DFT results

Task: estimate the r²SCAN result for the 197Au Mössbauer spectrum of Gd3Mg3AuTl2 (P-62m).
Answer: Au quadrupole splitting 0.12 mm/s

Q: What does r²SCAN give for the 193Ir Mössbauer spectrum of Sc4IrGa3 (Pmm2, #25)?
A: The Ir quadrupole splitting is 3.27 mm/s, the electric field gradient V_zz at Ir is 20.9 ×10²¹ V/m² and the asymmetry parameter of the electric field gradient at Ir is 0.26.

Task: estimate the r²SCAN result for the 193Ir Mössbauer spectrum of Mg6IrPt5 (Cmmm, #65).
Answer: Ir quadrupole splitting 2.62 mm/s, electric field gradient V_zz at Ir 16.9 ×10²¹ V/m² and asymmetry parameter of the electric field gradient at Ir 0.14

Q: What does r²SCAN give for the 197Au Mössbauer spectrum of Ti3Ir2Au (P4/mmm, #123)?
A: The Au quadrupole splitting is -0.38 mm/s, the electric field gradient V_zz at Au is -3.63 ×10²¹ V/m² and the asymmetry parameter of the electric field gradient at Au is 0.00.

Q: What does r²SCAN give for the 193Ir Mössbauer spectrum of GaIrS (Pmn21)?
A: The Ir quadrupole splitting is 5.07 mm/s, the electric field gradient V_zz at Ir is 31.1 ×10²¹ V/m² and the asymmetry parameter of the electric field gradient at Ir is 0.59.

Task: estimate the r²SCAN result for the 197Au Mössbauer spectrum of ScNi2Au (P4/mmm, #123).
Answer: Au quadrupole splitting -0.79 mm/s, electric field gradient V_zz at Au -7.47 ×10²¹ V/m² and asymmetry parameter of the electric field gradient at Au 0.00

Task: estimate the r²SCAN result for the 197Au Mössbauer spectrum of Pd2PtAu2 (R-3m, #166).
Answer: Au quadrupole splitting 0.32 mm/s, electric field gradient V_zz at Au 3.04 ×10²¹ V/m² and asymmetry parameter of the electric field gradient at Au 0.00

Task: estimate the r²SCAN result for the 193Ir Mössbauer spectrum of TaMoIr2 (P4/mmm, #123).
Answer: Ir quadrupole splitting 0.27 mm/s, electric field gradient V_zz at Ir 1.61 ×10²¹ V/m² and asymmetry parameter of the electric field gradient at Ir 0.81

Q: What does r²SCAN give for the 193Ir Mössbauer spectrum of WFeRhIr (I-4m2)?
A: The Ir quadrupole splitting is 0.16 mm/s, the electric field gradient V_zz at Ir is 1.01 ×10²¹ V/m² and the asymmetry parameter of the electric field gradient at Ir is 0.00.

Task: estimate the r²SCAN result for the 193Ir Mössbauer spectrum of RhIrGaAl (P4mm, #99).
Answer: Ir quadrupole splitting -0.41 mm/s, electric field gradient V_zz at Ir -2.65 ×10²¹ V/m² and asymmetry parameter of the electric field gradient at Ir 0.00

Q: What does r²SCAN give for the 193Ir Mössbauer spectrum of Sr3Ir4Ge4 (I-43m, #217)?
A: The Ir quadrupole splitting is -0.67 mm/s, the electric field gradient V_zz at Ir is -4.35 ×10²¹ V/m² and the asymmetry parameter of the electric field gradient at Ir is 0.00.

Task: estimate the r²SCAN result for the 193Ir Mössbauer spectrum of Zr3Ir2PtAl3 (P-62m, #189).
Answer: Ir quadrupole splitting 6.92 mm/s, electric field gradient V_zz at Ir 44.8 ×10²¹ V/m² and asymmetry parameter of the electric field gradient at Ir 0.00

Q: What does r²SCAN give for the 197Au Mössbauer spectrum of La2Cu2Au (C2/m, #12)?
A: The Au quadrupole splitting is 3.28 mm/s, the electric field gradient V_zz at Au is 30.7 ×10²¹ V/m² and the asymmetry parameter of the electric field gradient at Au is 0.20.

Task: estimate the r²SCAN result for the 193Ir Mössbauer spectrum of Zr3IrPt2Al3 (P-62m).
Answer: Ir quadrupole splitting -2.10 mm/s, electric field gradient V_zz at Ir -13.6 ×10²¹ V/m² and asymmetry parameter of the electric field gradient at Ir 0.00

Q: What does r²SCAN give for the 197Au Mössbauer spectrum of IrAuZn2 (Cmmm)?
A: The Au quadrupole splitting is -2.70 mm/s, the electric field gradient V_zz at Au is -25.2 ×10²¹ V/m² and the asymmetry parameter of the electric field gradient at Au is 0.26.

Task: estimate the r²SCAN result for the 197Au Mössbauer spectrum of Ta3V8Au (P3m1, #156).
Answer: Au quadrupole splitting 0.29 mm/s, electric field gradient V_zz at Au 2.69 ×10²¹ V/m² and asymmetry parameter of the electric field gradient at Au 0.00

Q: What does r²SCAN give for the 197Au Mössbauer spectrum of Cs2AgAu (Amm2, #38)?
A: The Au quadrupole splitting is 2.45 mm/s, the electric field gradient V_zz at Au is 20.2 ×10²¹ V/m² and the asymmetry parameter of the electric field gradient at Au is 0.95.

Q: What does r²SCAN give for the 197Au Mössbauer spectrum of BaSrCa2Au (P4/mmm, #123)?
A: The Au quadrupole splitting is 2.15 mm/s, the electric field gradient V_zz at Au is 20.3 ×10²¹ V/m² and the asymmetry parameter of the electric field gradient at Au is 0.00.

Task: estimate the r2SCAN+rVV10 result for the 193Ir Mössbauer spectrum of La8IrPt3Te4 (R-3m, #166).
Answer: Ir quadrupole splitting -0.71 mm/s, electric field gradient V_zz at Ir -4.59 ×10²¹ V/m² and asymmetry parameter of the electric field gradient at Ir 0.00

Q: What does r²SCAN give for the 193Ir Mössbauer spectrum of Hf6IrBi2 (P-62m, #189)?
A: The Ir quadrupole splitting is 5.68 mm/s, the electric field gradient V_zz at Ir is 36.8 ×10²¹ V/m² and the asymmetry parameter of the electric field gradient at Ir is 0.00.

Task: estimate the r²SCAN result for the 193Ir Mössbauer spectrum of C15 LuIr2.
Answer: Ir quadrupole splitting -3.36 mm/s, electric field gradient V_zz at Ir -21.8 ×10²¹ V/m² and asymmetry parameter of the electric field gradient at Ir 0.00

Task: estimate the r²SCAN result for the 197Au Mössbauer spectrum of CaNiAuSi2 (I-4m2, #119).
Answer: Au quadrupole splitting 0.18 mm/s, electric field gradient V_zz at Au 1.69 ×10²¹ V/m² and asymmetry parameter of the electric field gradient at Au 0.00

Q: What does r²SCAN give for the 193Ir Mössbauer spectrum of Fe6IrSi (P4/mmm, #123)?
A: The Ir quadrupole splitting is -0.53 mm/s, the electric field gradient V_zz at Ir is -3.41 ×10²¹ V/m² and the asymmetry parameter of the electric field gradient at Ir is 0.00.

Task: estimate the r²SCAN result for the 193Ir Mössbauer spectrum of LuIrSi (Pnma).
Answer: Ir quadrupole splitting -2.65 mm/s, electric field gradient V_zz at Ir -15.6 ×10²¹ V/m² and asymmetry parameter of the electric field gradient at Ir 0.80